First-principles data

## Rb2NaP (space group P6_3/mmc), ε_biax = -0.75% in the (0001) plane
HSE06 results
ε⊥ (normal to the (0001) plane): 1.032 %

## ordered Mg0.2Cd0.8Se (space group R3m), ε_biax = -1.2% in the (0001) plane
HSE06 results
ε⊥ (normal to the (0001) plane): 1.008 %

## GeSc2Te4 (space group R-3m), +1% biaxial strain in the (0001) plane
r2SCAN+rVV10 results
ε⊥ (normal to the (0001) plane): -0.673 %

## NaGeSb (space group P6_3mc), ε_biax = +2% in the (0001) plane
r2SCAN results
ε⊥ (normal to the (0001) plane): -1.543 %

## ordered Sn0.25Si0.25Ge0.5 (space group R3m), ε_biax = -1.5% in the (0001) plane
PBEsol results
ε⊥ (normal to the (0001) plane): 0.743 %

## ordered Mg0.5Zn0.5O (space group P3m1), ε_biax = -1% in the (0001) plane
r2SCAN results
ε⊥ (normal to the (0001) plane): 1.042 %

## SnGeSi (space group P3m1), ε_biax = -1% in the (0001) plane
r2SCAN results
ε⊥ (normal to the (0001) plane): 0.421 %

## bismuth oxysulfide (space group P-3m1), ε_biax = -2% in the (0001) plane
HSE06 results
ε⊥ (normal to the (0001) plane): 2.015 %

## Ru2Ni (space group P-3m1), ε_biax = +2.4% in the (0001) plane
r2SCAN results
ε⊥ (normal to the (0001) plane): -1.220 %

## CsPbCO3F (space group P-6m2), ε_biax = +1% in the (0001) plane
HSE06 results
ε⊥ (normal to the (0001) plane): -0.704 %

## ZrNb2ReS8 (space group P3m1), ε_biax = +0.8% in the (0001) plane
rVV10 results
ε⊥ (normal to the (0001) plane): -0.260 %

## ordered InAs0.75Sb0.25 (space group R3m), ε_biax = -1% in the (0001) plane
r2SCAN results
ε⊥ (normal to the (0001) plane): 0.594 %

## In5NP2As2 (space group R3m), ε_biax = -1.6% in the (0001) plane
r2SCAN results
ε⊥ (normal to the (0001) plane): 0.955 %

## TiMo3S6Te2 (space group P3m1), ε_biax = +1.5% in the (0001) plane
r2SCAN+D3(BJ) results
ε⊥ (normal to the (0001) plane): -0.625 %

## PdNi2Ge4 (space group R-3m), +1.5% biaxial strain in the (0001) plane
r2SCAN results
ε⊥ (normal to the (0001) plane): -0.873 %

## 2H delafossite YCuO2, ε_biax = +0.5% in the (0001) plane
r2SCAN results
ε⊥ (normal to the (0001) plane): -0.324 %

## MgPb2Se3 (space group P-3m1), ε_biax = -2.4% in the (0001) plane
PBEsol results
ε⊥ (normal to the (0001) plane): 2.363 %

## 4H-tin(IV) sulfide, ε_biax = +3% in the (0001) plane
r2SCAN+D3(BJ) results
ε⊥ (normal to the (0001) plane): -2.320 %

## MgCd2S3 (space group P-3m1), ε_biax = +1.5% in the (0001) plane
r2SCAN results
ε⊥ (normal to the (0001) plane): -1.126 %

## Sc2PbSnO6 (space group R3), +3% biaxial strain in the (0001) plane
HSE06 results
ε⊥ (normal to the (0001) plane): -2.469 %

## Zr3TaC2N2 (space group R-3m), ε_biax = -3% in the (0001) plane
r2SCAN results
ε⊥ (normal to the (0001) plane): 2.147 %

## SrBiAsO6 (space group P312), ε_biax = -1.2% in the (0001) plane
HSE06 results
ε⊥ (normal to the (0001) plane): 1.067 %

## In3Ga2As4Sb (space group R3m), ε_biax = +1% in the (0001) plane
r2SCAN results
ε⊥ (normal to the (0001) plane): -0.516 %

## Al4P2AsSb (space group R3m), +3% biaxial strain in the (0001) plane
r2SCAN results
ε⊥ (normal to the (0001) plane): -1.384 %